Calculated properties

| compound | functional | remark | energy of the substitutional P above the most stable state of P there [eV] | energy of the pair of substitutional P and a vacancy on Ir sites above the most stable state of P there [eV] | energy of the P interstitial or interstitialcy above the most stable state of P there [eV] |
|---|---|---|---|---|---|
| P diffusion along the Σ5 (210)[001] symmetric tilt grain boundary in fcc Ir | DFT-r2SCAN | this method missed its lab check | 0.00 | 0.85 | 0.16 |